Computed values

r²SCAN run on (110)-oriented tetragonal Zn₂PdY₃ surface [P4/mmm, No. 123], 9.9 Å thick film finished: density of states within about 0.2 eV of the Fermi energy = 0.794 states/eV per atom